| crystal | space group | theory | result |
|---|---|---|---|
| triclinic Gd3NbO7 | P-1 | r²SCAN and PBEsol | highest infrared-active longitudinal optical mode frequency 697 1/cm |
| tetragonal Hg3BeS4 | I-42m | HSE06+SOC | intrinsic conductivity per unit relaxation time (σ/τ) at T = 900 K 0.0014 ×10¹⁸ per Ω m s |
| cubic LaCu7O12 | Im-3 | r2SCAN | pressure coefficient of the highest-frequency mode 4.4 cm-1/GPa; γ_i of the highest-frequency mode 1.47; minimum of −∂ln ω_i/∂ln V over modes with ω_i ≥ 50 cm-1 0.56; bulk modulus B 202 GPa |
| tetragonal Ba2FeO3F | P4/nmm | r²SCAN+U | √⟨u_c²⟩ of F at 298 K 0.117 angstrom; rms vibrational amplitude of fluorine in a direction perpendicular to c at 298 K 0.135 angstrom |
| trigonal NiMnSe2 | P-3m1 | r2SCAN | magnetization M 0.75 μB per atom |
| NaLi2BP2O8 | P-1 | r2SCAN | ε_∞ 2.42; ionic dielectric constant 3.45; refractive index 1.56; optical anisotropy Δn 0.036; optical reflectivity at photon energies below E_g 0.047; optical polarizability 11.3 Å³ per formula unit |
| tetragonal Mg2RhAu | P4/mmm | r2SCAN | total e–ph coupling constant 0.15; Σλ_ν/λ for the three lowest phonon branches (ν = 1–3) 53 %; superconducting critical temperature T_c 0.00 K; T_c (anisotropic) 0.00 K; phonon-enhanced Sommerfeld coefficient 2.7 mJ/(K² mol of formula units); Fermi-level density of states g(E_F) summed over spin 0.25 per eV per atom |
| monoclinic Rb2Hg2PdBr8 | C2/m | r²SCAN+rVV10 and r²SCAN | wavenumber ν̃ of the most intense IR line 234 1/cm; intensity of the strongest infrared line 181 km/mol; combined IR intensity of all vibrational modes 591 km/mol; highest infrared-active longitudinal optical mode frequency 254 1/cm |